Computed values

We ran r2SCAN+D3(BJ)-ATM on TiCu$_2$Ga (space group Fm$\bar{3}$m) and found that its volume is 13.1 Å³ per atom.

When CuAu-type LiBi is calculated with vdW-DF-C09, the volume is 23.7 Å³ per atom.

We ran SevenNet-l3i5 (machine-learned potential) on NaMgCuF$_6$ (space group P312) and found that its volume is 12.8 Å³ per atom.

When Mg$_3$Y$_4$Ag (space group P4/mmm) is calculated with GGA-PBEsol, the volume is 25.5 Å³ per atom.